DFT results

When Cu2CdSnTe3Se [Cm] is calculated with hybrid DFT (HSE06), the calculated minimum direct energy gap is 0.68 eV, the ρ is 5.86 g/cm³ and the E_compound − E_competing phases is 9 meV/atom.
We ran hybrid DFT (HSE06) on La3GaO6 [#36] and found that its calculated minimum direct energy gap is 5.65 eV.
When yttrium indate [#185] is calculated with DFT (r2SCAN), the calculated minimum direct energy gap is 2.86 eV.
When Y2BeO4 [Pnma] is calculated with hybrid DFT (HSE06), the calculated minimum direct energy gap is 5.79 eV.
We ran hybrid DFT (HSE06) on CsGaPH [P3m1] and found that its calculated minimum direct energy gap is 2.28 eV, its calculated band gap with SOC is 2.27 eV, its ρ is 4.21 g/cm³ and its E_compound − E_competing phases is 15 meV/atom.
We ran hybrid DFT (HSE06) on BaGa2B2O7 [#63] and found that its calculated minimum direct energy gap is 6.02 eV, its calculated band gap with SOC is 5.99 eV, its ρ is 4.55 g/cm³ and its E_compound − E_competing phases is -7 meV/atom.
We ran hybrid DFT (HSE06) on Ta2Ni3S8 [#55] and found that its calculated minimum direct energy gap is 1.25 eV.
We ran hybrid DFT (HSE06) on Gd3ScO6 [#36] and found that its calculated minimum direct energy gap is 5.23 eV and its calculated band gap with SOC is 5.21 eV.
When Ca3Ga2O6 [#166] is calculated with hybrid DFT (HSE06), the calculated minimum direct energy gap is 4.19 eV.
We ran HSE06+D3 on bismuth diselenide [#12] and found that its calculated minimum direct energy gap is 1.25 eV, its ρ is 7.91 g/cm³ and its E_compound − E_competing phases is -1 meV/atom.
When Ge2Sb2Se5 [#164] is calculated with r2SCANh, the calculated minimum direct energy gap is 0.78 eV, the ρ is 5.68 g/cm³ and the E_compound − E_competing phases is 85 meV/atom.
When BaCaGa4O8 [P-31m] is calculated with DFT (r2SCAN), the calculated minimum direct energy gap is 3.43 eV.
We ran hybrid DFT (HSE06) on delafossite copper aluminum dioxide [#166] and found that its calculated minimum direct energy gap is 3.97 eV.
In experiments on La2Be2O5 (C2/c), the density is 6.061 g/cm³ (monoclinic, single crystal). We ran hybrid DFT (HSE06) on BEL [#15] and found that its calculated minimum direct energy gap is 5.77 eV, its ρ is 6.11 g/cm³ and its E_compound − E_competing phases is 27 meV/atom.
When CuSnIrS4 [#74] is calculated with hybrid DFT (HSE06), the calculated minimum direct energy gap is 1.55 eV.
When Cu2MgSiS4 (Pmn21) is measured, the band gap is 3.2 eV (orthorhombic). When Cu2MgSiS4 [Pmn21] is calculated with hybrid DFT (HSE06), the calculated minimum direct energy gap is 3.07 eV.